Calculations on a vacant aluminum site in Al3Ni (Pnma) (4-fold Wyckoff position with .m. symmetry) with r2SCAN + dilute-defect thermodynamics with r2SCAN vibrations (remark: this method missed its lab check on diffusion in compounds) yield a log10 of the equilibrium concentration per lattice site at 400 °C (stoichiometric crystal) of -10.7, a log10 of the equilibrium concentration per lattice site at 400 °C (0.2 at.% excess Al) of -12.4 and a log10 of the equilibrium concentration per lattice site at 400 °C (0.2 at.% excess Ni) of -9.4. Calculations on zirconium antisite on the silicon site paired with silicon interstitial in zirconium disilicide (Cmcm) (most stable configuration found) with PBEsol + dilute-defect thermodynamics with r2SCAN vibrations (remark: not checked against measurements) yield a log10 of the equilibrium concentration per lattice site at 400 °C (stoichiometric crystal) of -42.2, a log10 of the equilibrium concentration per lattice site at 400 °C (0.2 at.% excess Si) of -48.6 and a log10 of the equilibrium concentration per lattice site at 400 °C (0.2 at.% excess Zr) of -28.3. Calculations on a vacant aluminum site in Al5W (P6322) (Wyckoff multiplicity 2, site symmetry 3.2, lowest such configuration found) with RPBE + dilute-defect thermodynamics with r2SCAN vibrations (remark: the same calculation in r2SCAN missed its lab check on diffusion in compounds) yield a log10 of the equilibrium concentration per lattice site at 400 °C (stoichiometric crystal) of -10.8, a log10 of the equilibrium concentration per lattice site at 400 °C (0.2 at.% excess Al) of -11.9 and a log10 of the equilibrium concentration per lattice site at 400 °C (0.2 at.% excess W) of -9.3. With PBEsol + dilute-defect thermodynamics with r2SCAN vibrations, we obtain for a native rhodium interstitial in Rh2Si (Pnma) (Rh-Rh split interstitial at an Rh site, axis close to ⟨010⟩) (remark: not checked against measurements) a log10 of the equilibrium concentration per lattice site at 400 °C (stoichiometric crystal) of -29.1, a log10 of the equilibrium concentration per lattice site at 400 °C (0.2 at.% excess Rh) of -26.1 and a log10 of the equilibrium concentration per lattice site at 400 °C (0.2 at.% excess Si) of -33.9. With r2SCAN + dilute-defect thermodynamics with r2SCAN vibrations, we obtain for an aluminum-on-zirconium antisite in ZrAl (Cmcm) (remark: not checked against measurements; uses lower magnetic states in which it wasn't relaxed) a log10 of the equilibrium concentration per lattice site at 400 °C (stoichiometric crystal) of -10.0, a log10 of the equilibrium concentration per lattice site at 400 °C (0.2 at.% excess Al) of -2.7 and a log10 of the equilibrium concentration per lattice site at 400 °C (0.2 at.% excess Zr) of -17.3. Calculations on a native silicon interstitial in ruthenium monosilicide (Pm-3m) (lowest-energy non-dumbbell interstitial found, in an open site) with PBEsol + dilute-defect thermodynamics with r2SCAN vibrations (remark: not checked against measurements) yield a log10 of the equilibrium concentration per lattice site at 400 °C (stoichiometric crystal) of -43.5, a log10 of the equilibrium concentration per lattice site at 400 °C (0.2 at.% excess Ru) of -46.7 and a log10 of the equilibrium concentration per lattice site at 400 °C (0.2 at.% excess Si) of -40.2. Calculations on Al on Lu's site in Al2Lu (Fd-3m) with r2SCAN + dilute-defect thermodynamics with r2SCAN vibrations (remark: not checked against measurements) yield a log10 of the equilibrium concentration per lattice site at 400 °C (stoichiometric crystal) of -11.6, a log10 of the equilibrium concentration per lattice site at 400 °C (0.2 at.% excess Al) of -2.7 and a log10 of the equilibrium concentration per lattice site at 400 °C (0.2 at.% excess Lu) of -20.7. Calculations on Zr on Si's site in ZrSi (Cmcm) with r2SCAN + dilute-defect thermodynamics with r2SCAN vibrations (remark: not checked against measurements) yield a log10 of the equilibrium concentration per lattice site at 400 °C (stoichiometric crystal) of -36.9, a log10 of the equilibrium concentration per lattice site at 400 °C (0.2 at.% excess Si) of -56.8 and a log10 of the equilibrium concentration per lattice site at 400 °C (0.2 at.% excess Zr) of -8.7. With r2SCAN + dilute-defect thermodynamics with r2SCAN vibrations, we obtain for a ruthenium-on-silicon antisite in Ru2Si (Pnma) (remark: not checked against measurements) a log10 of the equilibrium concentration per lattice site at 400 °C (stoichiometric crystal) of -7.5, a log10 of the equilibrium concentration per lattice site at 400 °C (0.2 at.% excess Ru) of -2.7 and a log10 of the equilibrium concentration per lattice site at 400 °C (0.2 at.% excess Si) of -12.3. Calculations on a native aluminum interstitial in nickel monoaluminide (Pm-3m) (Al-Al split interstitial at an Al site, axis close to ⟨01-1⟩) with PBEsol + dilute-defect thermodynamics with r2SCAN vibrations (remark: not checked against measurements) yield a log10 of the equilibrium concentration per lattice site at 400 °C (stoichiometric crystal) of -37.4, a log10 of the equilibrium concentration per lattice site at 400 °C (0.2 at.% excess Al) of -34.4 and a log10 of the equilibrium concentration per lattice site at 400 °C (0.2 at.% excess Ni) of -38.8. With RPBE + dilute-defect thermodynamics with r2SCAN vibrations, we obtain for titanium antisite on the silicon site paired with silicon interstitial in titanium disilicide (Cmcm) (most stable configuration found) (remark: not checked against measurements) a log10 of the equilibrium concentration per lattice site at 400 °C (stoichiometric crystal) of -36.2, a log10 of the equilibrium concentration per lattice site at 400 °C (0.2 at.% excess Si) of -39.8 and a log10 of the equilibrium concentration per lattice site at 400 °C (0.2 at.% excess Ti) of -29.1. With PBEsol + dilute-defect thermodynamics with r2SCAN vibrations, we obtain for a vacant nickel site in Ni5Al3 (Cmmm) (Wyckoff multiplicity 4, point symmetry 2mm, axes chosen so that b > a) (remark: the same calculation in r2SCAN missed its lab check on diffusion in compounds) a log10 of the equilibrium concentration per lattice site at 400 °C (stoichiometric crystal) of -7.7, a log10 of the equilibrium concentration per lattice site at 400 °C (0.2 at.% excess Al) of -7.2 and a log10 of the equilibrium concentration per lattice site at 400 °C (0.2 at.% excess Ni) of -8.1. Calculations on a vacant ruthenium site in Ru2Al3 (I4/mmm) with PBEsol + dilute-defect thermodynamics with r2SCAN vibrations (remark: the same calculation in r2SCAN missed its lab check on diffusion in compounds; uses lower magnetic states in which it wasn't relaxed) yield a log10 of the equilibrium concentration per lattice site at 400 °C (stoichiometric crystal) of -14.8, a log10 of the equilibrium concentration per lattice site at 400 °C (0.2 at.% excess Al) of -7.9 and a log10 of the equilibrium concentration per lattice site at 400 °C (0.2 at.% excess Ru) of -21.6. Calculations on a tungsten-on-silicon antisite in pentatungsten trisilicide (I4/mcm) (site of multiplicity 4 and symmetry 422) with r2SCAN + dilute-defect thermodynamics with r2SCAN vibrations (remark: not checked against measurements) yield a log10 of the equilibrium concentration per lattice site at 400 °C (stoichiometric crystal) of -13.2, a log10 of the equilibrium concentration per lattice site at 400 °C (0.2 at.% excess Si) of -19.4 and a log10 of the equilibrium concentration per lattice site at 400 °C (0.2 at.% excess W) of -10.9. With r2SCAN + dilute-defect thermodynamics with r2SCAN vibrations, we obtain for Hf on Al's site in Al3Hf (I4/mmm) (site of multiplicity 4 and symmetry -4m2, D022 structure) (remark: not checked against measurements) a log10 of the equilibrium concentration per lattice site at 400 °C (stoichiometric crystal) of -11.1, a log10 of the equilibrium concentration per lattice site at 400 °C (0.2 at.% excess Al) of -24.2 and a log10 of the equilibrium concentration per lattice site at 400 °C (0.2 at.% excess Hf) of -5.7. With PBEsol + dilute-defect thermodynamics with r2SCAN vibrations, we obtain for a vacant molybdenum site in Al5Mo (R-3c) (remark: the same calculation in r2SCAN missed its lab check on diffusion in compounds) a log10 of the equilibrium concentration per lattice site at 400 °C (stoichiometric crystal) of -9.4, a log10 of the equilibrium concentration per lattice site at 400 °C (0.2 at.% excess Al) of -5.8 and a log10 of the equilibrium concentration per lattice site at 400 °C (0.2 at.% excess Mo) of -19.4.